Simulation summary

Formula; Symmetry; Case; Theory; Remark; Result
monoclinic hafnium(IV) oxide; P21/c; nearest-neighbor Ti_Hf–F_i pair, charge -2, spin 1/2, about C1 symmetry; DD-PBE0 on HSE06 geometries; -; "net spin magnetization summed over all F sites 0.00 electrons; net spin magnetization summed over all Hf sites 0.02 electrons; net spin magnetization summed over all O sites 0.08 electrons; net spin magnetization summed over all Ti sites 0.90 electrons"
CH3C(CH3)NH adsorbed on Hf/N-terminated HfN(100); -; -; optB88-vdW//rev-vdW-DF2; the same calculation in rev-vdW-DF2 missed its lab check on binding energies; "adsorption free energy in the harmonic approximation at 200 °C and 10 Pa -0.67 eV; adsorption free energy in the harmonic approximation at 300 °C and 10 Pa -0.39 eV; adsorption free energy in the harmonic approximation at 400 °C and 10 Pa -0.12 eV"
SiO2(101) (α-cristobalite, 4.9 single silanols/nm²); -; "band of the antisymmetric Ta-O stretch of OH bonded to Ta (mixed with the bend of OH bonded to Ta; one mode per cell) at the reacting site before the step Ta-O-H* + HfCl4 → Ta-O-HfCl3* + HCl (earlier: TaCl5 binds at O-H and loses Cl as HCl, then H2O replaces the grafted group's Cl with OH, releasing HCl (four times)), 1.6 nm² cell"; rev-vdW-DF2; -; average interatomic distance in the bonds that stretch 1.994 angstrom
hafnium zirconate; Pc; nearest-neighbor C_O–Mg_Hf pair, an ordered alloy, in its lowest form at each charge; HSE06; "the supercell may bias an open shell's anisotropy; not checked against measurements"; "change in defect formation energy at -1.5% volumetric strain under hydrostatic deformation, charge state -1, Fermi level at the VBM 113 meV; change in defect formation energy at +1.5% volumetric strain under hydrostatic deformation, charge state -1, Fermi level at the VBM -122 meV; strain-induced shift in formation energy under -2% in-plane biaxial strain on (001), q = -1, E_F = E_VBM -54 meV; strain-induced shift in formation energy for charge state q = -1 with E_F at the valence band maximum, uniaxial stress along [100], ε = -1% -71 meV; strain-induced shift in formation energy for charge state q = -1 with E_F at the valence band maximum, uniaxial stress along [100], ε = +1% 55 meV"
(Be, Ti)-codoped AlN in the rocksalt structure (8.33% and 8.33% of cation sites, respectively); -; stress-free, one quasi-random Al40Be4Ti4N48 cell; LDA; the same calculation in r2SCAN+rVV10 missed its lab check; E − E_wz 147.4 meV per formula unit
aqueous conversion of [La(C10H12N2O8)(H2O)3]⁻ (capped square antiprismatic, singlet, ligand bound by 2 amine N and 4 carboxyl O) to [La(C10H12N2O8)(H2O)]⁻ (capped trigonal prismatic, singlet, ligand bound by 2 amine N and 4 carboxyl O); -; "balanced by liquid water; ligand, in any protonation state: ethylenediaminetetraacetate"; ωB97M-V/SMD//B3LYP-D4 with 12 explicit outer waters and a learned potential's vibrations; "not checked against measurements; unsure by about 10 kJ/mol"; standard Gibbs energy change (ΔG°, 25 °C) 19.0 kJ/mol
*SiF2CH3 → *SiFCH3 + *F on Mo5Si3(110) (Si-terminated); -; -; harmonic transition-state theory on optB88-vdW//rev-vdW-DF2; the same calculation in rev-vdW-DF2 missed its lab check on barriers; "log10 of the rate constant of the forward reaction in s⁻¹ at 200 °C 7.2; log10 of the rate constant of the forward reaction in s⁻¹ at 300 °C 8.1; log10 of the rate constant of the forward reaction in s⁻¹ at 400 °C 8.8; log₁₀(k_−1/s⁻¹), reverse step, per site with θ = 1 for each reacting adsorbate, T = 300 °C 8.9"
bare tetragonal SrTiO3(001), SrO-ended; -; ordered monolayer of the sulfonic acid C8H18O3S (R-SO3H → RSO3* + H*, R = octyl, H* on a surface anion), 3.3 molecules per nm², 1 per cell; rev-vdW-DF2; this kind of calculation missed its lab check; adlayer thickness from the outermost atom of the uncoated surface to that of the adsorbates, disregarding hydrogen 9.4 angstrom